DFT results

When Li3Pd3Zn2 (R3m, No. 160) is calculated with r2SCAN meta-GGA, the states at the Fermi level is 0.33 per eV per atom.

When La3Si4 (Immm, No. 71) is calculated with r2SCAN meta-GGA, the states at the Fermi level is 0.53 per eV per atom.

We ran r2SCAN meta-GGA on CaTaIr2Al (I-4m2, No. 119) and found that its states at the Fermi level is 0.69 per eV per atom.

When BaSrAuGeSi2 (Fmmm, No. 69) is calculated with r2SCAN meta-GGA, the states at the Fermi level is 0.17 per eV per atom.

When Pt12AlSn3 (P4/mmm, No. 123) is calculated with r2SCAN meta-GGA, the states at the Fermi level is 0.34 per eV per atom.

When La3Mn2N6 (I4/mmm, No. 139) is calculated with r2SCAN meta-GGA, the states at the Fermi level is 0.35 per eV per atom.

When Sc8GeP3Se4 (R-3m, No. 166) is calculated with r2SCAN meta-GGA, the states at the Fermi level is 0.36 per eV per atom.

When SmAgSi (P-62m, No. 189) is calculated with r2SCAN meta-GGA, the states at the Fermi level is 0.13 per eV per atom.

We ran r2SCAN meta-GGA on Sc4CuGaAl2 (R-3m, No. 166) and found that its states at the Fermi level is 0.69 per eV per atom.

We ran r2SCAN meta-GGA on Pd3CuGa (Cmcm, No. 63) and found that its states at the Fermi level is 0.27 per eV per atom.

When ordered Ba0.5Ca0.5Zn (P4/mmm, No. 123) is calculated with r2SCAN meta-GGA, the states at the Fermi level is 0.75 per eV per atom.

When Nb6VCu (I4/mmm, No. 139) is calculated with r2SCAN meta-GGA, the states at the Fermi level is 0.87 per eV per atom.